{"compound": "elementary step RhF4* → RhF3* + F* on RhAl(110) (Al/Rh termination, C precoverage 7.9 nm⁻²)", "system": "A = 1.01 nm²", "method": "r2SCAN+rVV10//rev-vdW-DF2", "remark": "the same calculation in rev-vdW-DF2 missed its lab check on clean surfaces' barriers; the surface itself rearranges; a bond is so stretched that an adsorbate may be little more than its pieces; the layer rearranges into a lower form than its reference; an adsorbed state may be short-lived; the layer rearranges into a higher form than its reference, and a lower one may exist; the layer has a lower arrangement that the search missed; counts from the reactant's rearranged layer; may include a further rebuilding of the surface; the layer is metastable; no saddle was found on the path; further bonds break past the saddle", "energy of the proposed path's top above the separately adsorbed products [eV]": 1.85}
{"compound": "AlP (F-43m) with Cd on 1.56% of the Al sites (3.8×10²⁰ cm⁻³)", "system": "periodic array of neutral dopants, at the undoped r2SCAN lattice, no spin-orbit coupling", "method": "TASK on r2SCAN geometries", "remark": "not checked against measurements; its carriers are neither clearly free nor bound", "shift of the conduction band edge on doping (aligned at the host's cores) [eV]": 0.030, "spectral weight kept by the conduction band edge [%]": 99, "share of the conduction band edge on Cd [%]": 0.7}
{"compound": "reaction H3PO4 + Ge(OH)(OGeOH) → P(O)(OH)2(OGeOH) + Ge(OH)2 in aqueous solution", "system": "1 M undissociated species in pure water, implicit solvent only", "method": "PBE0-D3(BJ)/SMD//B3LYP-D4", "remark": "checked against only a few measurements", "Gibbs energy of reaction at 25 °C [kJ/mol]": -15.5}
{"compound": "amorphous In-Zn oxide (In:Zn = 1:1)", "system": "Zn atom (with a share of the trapped electrons; neighbours O at 1.98, 2.02 and 2.10 Å; nearest metal In at 2.72 Å; 4.08 Å from the defect) at interstitial H (charge -1; as a hydroxyl; nearest metals Zn at 2.5 Å, Zn at 2.6 Å, Zn at 2.7 Å, In at 2.9 Å and Zn at 3.2 Å)", "method": "LAK ΔSCF on r2SCAN geometries", "remark": "not checked against measurements; a learned potential made the glass; it may ionize in a larger cell; metals trap two of the electrons, and in HSE06 such forms are almost never as stable as charge +1; without the cell's charged background, about 0.2 eV higher per unit of positive charge", "core-level Zn 2p binding-energy shift (relative to its element's mean in the defect-free film) [eV]": -0.30}
{"compound": "rhombohedral Bi2Se3", "space_group": "R-3m", "system": "interstitial Ni", "method": "r2SCAN+rVV10", "distance from the Ni atom to its nearest neighbour, Se (charge +2) [Å]": 2.60, "distance from the Ni atom to its nearest neighbour, Se (charge +1) [Å]": 2.33, "distance from the Ni atom to its nearest neighbour, Se (charge 0) [Å]": 2.39}
{"compound": "rutile GeO2 (P42/mnm) with Ta on 4.17% of the Ge sites (1.5×10²¹ cm⁻³)", "system": "periodic array of neutral dopants, at the undoped r2SCAN lattice, no spin-orbit coupling", "method": "r²SCAN", "remark": "not checked against measurements; dopant states pin the Fermi level, so the carrier count is an estimate", "share of the conduction band edge on Ta [%]": 1.5, "spin splitting of the conduction band edge (minority minus majority) [eV]": 0.020}
{"compound": "β-Ga2O3", "space_group": "C2/m", "system": "Cd on Ga's site, on the Ga site with 6 O neighbours at a mean 2.00 Å, net spin 1 μB at charge 0 and 0 μB at charge -1", "method": "DD-r2SCAN", "remark": "the host also self-traps holes; such barriers missed their lab check, and real ones can be far lower", "Marcus capture barrier (hole capture at charge -1) [eV]": 0.07}
{"compound": "Al2O3-covered GaN(0001)", "system": "Al atom (bonded to 4 O at 1.76 to 1.84 Å; 3.2 Å from the defect's centre; 4.8 Å into the amorphous Al2O3 from the interface at the Ga face (0001) of GaN) at interstitial H (charge +1; 2.6 Å into the amorphous Al2O3 from the interface at the Ga face (0001) of GaN) in a stack", "method": "HSE", "remark": "one small model of the interface; the glass has partly ordered", "intrinsic-atomic-orbital (IAO) charge of Al (ground state) [e]": 1.37}
{"compound": "Cl_O in amorphous In-Ga-Zn-O (In:Ga:Zn = 4:2:3)", "system": "site-averaged", "method": "HSE06 (relaxed in HSE06) + transition-state theory with r2SCAN prefactors", "remark": "a learned potential made the glass; not checked against measurements; a lower hop is often missed; one hop doesn't show how mobile it is", "log10 of the lowest-barrier hop's rate per second (charge +1, Cl moves to another place, at 100 °C)": -8.5, "log10 of the lowest-barrier hop's rate per second (charge +1, Cl moves to another place, at 250 °C)": -2.5, "log10 of the lowest-barrier hop's rate per second (charge +1, Cl moves to another place, at 400 °C)": 0.8}
{"compound": "gallium zinc oxide (amorphous, 5 Ga per 1 Zn)", "system": "Ga atom (bonded to 5 O; to 6 O without the defect; 2.15 Å from the defect) at an O vacancy (charge +2; the missing O was bonded to 3 Ga; nearest metals Ga at 2.2 Å, Ga at 2.4 Å, Ga at 2.5 Å, Ga at 2.5 Å and Ga at 2.8 Å)", "method": "LAK on r2SCAN geometries", "remark": "such values missed their lab check; a learned potential made the glass; includes a lasting rearrangement of the glass", "quadrupole coupling C_Q of ⁷¹Ga [MHz]": -12.5}
{"compound": "polar orthorhombic (Pca21) HfO2 with Na on 6.25% of the cation sites and compensating vacancies on 4.69% of the O sites", "system": "zero stress, single Hf30Na2O61 SQS, homogeneous polarization switching via the tetragonal phase", "method": "r²SCAN", "remark": "not checked against measurements; the tetragonal structure is distorted", "switching barrier [meV per formula unit]": 14.2, "energy of the reversed state relative to the start, with the dopants left in place [meV per formula unit]": 4.6, "spontaneous polarization (half the charge switched along c) [μC/cm²]": 33.5}
{"compound": "indium gallium oxide (amorphous, 3 In per 1 Ga)", "system": "O atom (bonded to 4 In at 2.10 to 2.23 Å), undefected host, quenched structure no. 8", "method": "HSE06 on r2SCAN geometries", "remark": "such values missed their lab check; a learned potential made the glass", "quadrupole coupling C_Q of ¹⁷O [MHz]": -2.71}